Computed values

amorphous In-Ga-Zn-O (In:Ga:Zn = 1:3:2), Ga atom (bonded to 4 O; 3.98 Å from the defect) at interstitial H (charge -1; as H on metal; nearest metals Zn at 1.7 Å, Zn at 1.7 Å, Ga at 2.8 Å, Ga at 3.0 Å and Ga at 3.4 Å)
functional: HSE06 on r2SCAN geometries
remark: such values missed their lab check; a learned potential made the glass; usually not the lowest form at this charge
⁷¹Ga QCC (C_Q): 18.2 MHz

amorphous In-Ga-Zn-O (In:Ga:Zn = 10:1:1), O atom (bonded to 2 In and 1 Ga; 3.88 Å from the defect) at an O vacancy holding two H (charge 0; as two H on metals; the missing O was bonded to 3 In; nearest metals In at 1.7 Å, In at 2.3 Å, In at 2.3 Å, In at 3.1 Å and In at 3.6 Å)
functional: HSE06 on r2SCAN geometries
remark: such values missed their lab check; a learned potential made the glass
oxygen-17 quadrupolar coupling C_Q: 6.10 MHz